Q: What does PBE+D3(BJ) give for BiC$_2$V in P3m1?
A: The cell length a is 3.467 Å and the c-axis lattice parameter is 11.82 Å.

Task: estimate the PBE result for Mn substituting for Li in Na2LiF3 in P-3m1 (1 in 4).
Answer: cell length a 3.260 Å, c-axis lattice parameter 7.931 Å, avg. dopant–NN distance (6 neighbors) 2.266 Å and change in cell volume per atom 5.674 %

Task: estimate the PBEsol result for a (001)-oriented film of palladium monosilicide (thickness ≈ 12 Å).
Answer: cell length a 3.451 Å, unit-cell edge length b 5.544 Å, mean nearest-neighbor separation 2.418 Å and out-of-plane distance between the outermost atoms 10.97 Å

Q: What does r2SCAN give for a $\mathrm{Pb_{Ga}}$ center (site 4 of 5) in AlGa$_5$Sb$_6$ in P3m1 (1-in-15 replacement)?
A: The cell length a is 4.391 Å, the c-axis lattice parameter is 21.34 Å, the avg. dopant–NN distance (4 neighbors) is 2.920 Å and the change in cell volume per atom is 2.646 %.

Q: What does r2SCAN give for a two-dimensional (2D) nanosheet of BiFS$_2$Sr?
A: The cell length a is 4.034 Å and the out-of-plane distance between the outermost atoms is 10.88 Å.

Task: estimate the r²SCAN+rVV10 result for alpha-mercurous molybdate in C2/c.
Answer: cell length a 8.716 Å, unit-cell edge length b 11.58 Å, c-axis lattice parameter 4.896 Å, crystallographic density D$_x$ 8.276 g/cc, mean nearest-neighbor separation 1.913 Å and angle β between the conventional lattice vectors a and c 114.3 °

Task: estimate the PBE+D3(BJ) result for a $\mathrm{P_{S}}$ center (site 2 of 3) in GeS$_3$SeZr in P3m1 (16.7% P-doped).
Answer: cell length a 3.518 Å, c-axis lattice parameter 11.61 Å, avg. dopant–NN distance (3 neighbors) 2.619 Å and change in cell volume per atom -2.281 %

Q: What does PBE give for a $\mathrm{Ag_{Si}}$ center in β-cristobalite silica in I$\bar{4}$2d (1-in-8 replacement)?
A: The cell length a is 5.049 Å, the c-axis lattice parameter is 7.669 Å, the avg. dopant–NN distance (4 neighbors) is 2.030 Å and the change in cell volume per atom is 4.112 %.